First-principles data

Si(100)-(2×1), with one OH and one H on each dimer, and every OH on the same side of the row, C atom (in a molecule with no bond to the surface; bonded to H and 2 C; one of 5 alike) of intact adsorbed benzaldehyde, coverage 0.85 per nm²; r2SCAN on r2SCAN+rVV10 geometries (remark: the surface is metastable, as it has a lower form; at best metastable, as a reacted form is lower); Bader charge of C (ground state): 0.08 e; range of the initial-state C 1s shifts over the like atoms (highest less lowest): 0.27 eV
(001)-oriented polar orthorhombic ZrO2 (space group Pca2_1) between short-circuited titanium-terminated TiN(111) electrodes, 8 cation planes thick, rock-salt TiN strained to fit the film, abrupt single-domain model, polarization counted from cubic fluorite, with 1/2 N added for each outermost cation at its top interface, polarized toward the top interface; r2SCAN+rVV10 (remark: not checked against measurements); out-of-plane electric field in the film (negative if it opposes the polarization): -2.3 MV/cm
Al(CH3)2(Cp)* → Al(CH3)(Cp)* + CH3* on the Al/Ni-terminated NiAl(110) surface; harmonic transition-state theory on optB88-vdW//rev-vdW-DF2 (remark: the same calculation in rev-vdW-DF2 missed its lab check on barriers; an adsorbate's ring lies on the surface, and has nearly left its metal); log10 of the forward rate constant in s⁻¹ (200 °C): 11.3; log10 of the forward rate constant in s⁻¹ (300 °C): 11.7; log10 of the forward rate constant in s⁻¹ (400 °C): 12.0
HCl adsorbed on a silicon-terminated NiSi2(111) slab precovered with 8.7 chlorine atoms per nm², simulation cell of 1.15 nm² in the surface plane; rev-vdW-DF2 (remark: the surface itself rearranges); net Bader charge on the adsorbate: -0.01 e; work function change on adsorption: 0.32 eV; highest harmonic wavenumber of the adsorbate: 2793 cm-1
amorphous In-Ga oxide (In:Ga = 1:5), Ga atom (bonded to 4 O; 2.31 Å from the defect) at interstitial H (charge +1; as a hydroxyl; nearest metals Ga at 2.3 Å, In at 2.4 Å, Ga at 2.5 Å, In at 2.7 Å and Ga at 2.8 Å); r²SCAN (remark: not checked against measurements; a learned potential made the glass; without the cell's charged background, about 0.2 eV higher per unit of positive charge; with the core hole its sign may differ); initial-state Ga 1s binding-energy shift (relative to its element's mean in the defect-free film): 0.30 eV; initial-state Ga 1s binding-energy shift (relative to the same atom without the defect): 0.38 eV
Ce-substituted Pbca ZrO2 (antipolar orthorhombic), Ce/(all cations) = 12.5%, on a (111) polar-phase template at 0% epitaxial strain, in its own energetically favored orientation, one Zr28Ce4O64 quasirandom configuration; LDA (remark: not checked against measurements); shortest edge of the pseudocubic cell: 5.059 Å; middle edge of the pseudocubic cell: 5.092 Å; longest edge of the pseudocubic cell: 5.239 Å
amorphous In-Zn oxide (In:Zn = 2:1), Zn atom (bonded to 4 O at 1.93 to 2.04 Å), defect-free, quenched sample 8; LAK on r2SCAN geometries (remark: such values missed their lab check; a learned potential made the glass); quadrupole coupling C_Q of ⁶⁷Zn: 33.3 MHz
BN (space group F-43m), B on N's site, net spin 0 μB at charge +2 and 1 μB at charge +1; r²SCAN (remark: the spin is unsure; one charge would lose its carrier to a band; such values missed their lab check); emission width at 0 K (electron capture at charge +2): 0.52 eV